Computed values

Compound	Symmetry	Case	Method	Ionization energy [eV]
arsenopyrite-type RhP2	P21/c	(100) surface, 15.8 Å film	PBEsol	5.3